Simulation summary

| Formula | Symmetry | Case | Method | Result |
|---|---|---|---|---|
| Sr4OF6 | #137 | - | r2SCAN | cell volume per atom 17.6 A^3/atom |
| Cu4Zn3Ga2 | #166 | - | r2SCAN | G 36 GPa; modulus of elasticity 96 GPa |
| Sr6Sb3O | #36 | - | r2SCAN+rVV10, from the optical spectrum | ωp,intra 1.40 eV |
| MgCd2Se3 | #44 | - | r2SCAN+rVV10 | bulk modulus B 53 GPa |
| Ca11Fe2N10 | #8 | - | r2SCAN, with HSE06's ε∞ | ε(0) 13.7 |
| wurtz-stannite Cu2MgSiSe4 | - | temperature: 300 | HSE06 | lattice thermal conductivity along the c axis at 300 K (BTE, HSE06) 3.45 W/(m·K) |
| AgAl8 | #139 | - | linear response in r2SCAN | λep 0.39 |
| La3HfPd12 | #123 | - | r2SCAN | calculated density 10.90 g cm⁻³; E_hull (compound itself excluded from the hull) 6 meV per atom; cohesion energy 5.04 eV/atom; DOS at EF 0.21 per eV per atom |
| Ag2HgGeTeS3 | #8 | - | r2SCAN+rVV10 | net spin moment 0.00 μB/atom |
| MgHf3N4 | #221 | - | G0W0 from r2SCAN | G0W0 quasiparticle lifetime of electrons 2 eV above the Fermi level 9.2 fs; electron IMFP at 2 eV (G0W0) 7.1 nm; electron IMFP at 5 eV (G0W0) 1.5 nm; τh at 2 eV (G₀W₀) 6.0 fs; inelastic mean free path (IMFP) of 2 eV holes from G₀W₀ 4.88 nm |
| NiAs-type nickel bismuthide | #194 | - | r2SCAN | calculated density 11.56 g cm⁻³; E_hull (compound itself excluded from the hull) 24 meV per atom; cohesion energy 3.44 eV/atom; DOS at EF 0.63 per eV per atom |
| Zn2In2O5 | #160 | - | HSE06 | net spin moment 0.00 μB/atom |